{"compound": "Al₂CuPt₂CoTi₂", "space_group": "P-4m2", "method": "r²SCAN", "remark": "not the ground state; doubtful: it includes the strain energy of another functional's geometry", "energy of formation [eV/atom]": -0.84}
{"compound": "Mn2PtCu8", "space_group": "C2/m", "method": "GGA-PBEsol", "remark": "not the ground state", "energy of formation [eV/atom]": 0.05}
{"compound": "ordered CuI₂Br₀.₅Cl₀.₅", "space_group": "Pm", "method": "r²SCAN", "energy of formation [eV/atom]": -0.38}
{"compound": "AlSb", "space_group": "Cm", "method": "r²SCAN", "energy of formation [eV/atom]": 0.15, "experiment": "AlSb (F-43m): formation enthalpy = -50.4 kJ/mol (298 K)"}